La3BiO6 (P21/m) | r2SCAN | shear modulus 39 GPa | Young's modulus 106 GPa
ordered InAs₀.₇₅P₀.₂₅ (Pmm2, no. 25) | r²SCAN+rVV10 | shear modulus 30 GPa | Young's modulus 77 GPa
Dy₂SnSe (I4₁/amd, no. 141) | r2SCAN (remark: 4f moments left out) | net moment 0.00 μB per atom
NbZn₃Ga₃ (R3̄m, no. 166) | r2SCAN | volume 16.7 Å³ per atom
ZrSn₂O₆ (P4₂/mnm, no. 136) | an optimally tuned hybrid with spin-orbit coupling | calculated band gap 4.95 eV
Mn₄Co₃(022̄1) slab (R3̄, no. 148) | r2SCAN | surface energy 2.49 J/m²
Na₂Ni₃O₅ (P1̄, no. 2) | r²SCAN+U | density 5.24 g/cm³ | energy above competing phases 11 meV/atom
trigonal BiF₃ | r²SCAN0 | net moment 0.00 μB per atom
YPdAg2 (I4/mmm), (112) surface | r2SCAN | work function 3.92 eV
Sc₃HgS(110) slab (Pnma, no. 62) | r²SCAN+rVV10 | work function 3.39 eV
BaY₂CoO₅ (Pnma, no. 62) | HSE06 | net moment 0.00 μB per atom
Mn₁₅Ni₁₆Zn(100) slab (Fm3̄m, no. 225) | r2SCAN | surface energy 2.13 J/m²
Rb₂AgNbS₄(001) slab (Fddd, no. 70) | r²SCAN+rVV10 | surface energy 0.20 J/m²
BaBi₂O₆ (P3̄1m, no. 162), vacancy on the O sublattice | r²SCAN, against HSE06's band edges | O vacancy's donor level below the conduction-band bottom 0.87 eV | defect's deepest level, from the nearer band edge 1.03 eV
Ca₁₆Mg₇WBi₁₆ (P1, no. 1) | HSE06 | calculated band gap 0.64 eV
YPd₂Si₂ (I4/mmm, no. 139) | PBEsol | energy of formation -1.02 eV per atom
Mg3BeCr8F48 (P-1) | r²SCAN+U+rVV10 (remark: the magnetic order is undecided) | net moment 0.13 μB per atom
La9Al5S21 (R3), (01-12) surface | r2SCAN | surface energy 0.77 J/m²
GaVO₄ (Cmcm, no. 63), neutral vacancy on the vanadium sublattice, V-rich | r²SCAN+U | defect formation energy 11.31 eV
Ca₃Cu₂Zn₃ (Cmcm, no. 63) | r2SCAN | energy of formation -0.22 eV per atom
ZnAl4S7 (Pmn21) | G₀W₀@r²SCAN | calculated excess of the least direct gap over the band gap by G0W0, before the exciton 0.09 eV
YIrGe₂ (Immm, no. 71) | r2SCAN | energy of formation -0.88 eV per atom
Ta₃TeI₄Br₃ (P3m1, no. 156) | HSE06+D3 | calculated least direct gap 1.46 eV | calculated band gap with spin-orbit coupling 1.37 eV | density 7.62 g/cm³ | energy above competing phases -8 meV/atom
RbCu₂TaSe₄ (Ama2, no. 40) | HSE06 | calculated least direct gap 2.65 eV | calculated band gap with spin-orbit coupling 2.61 eV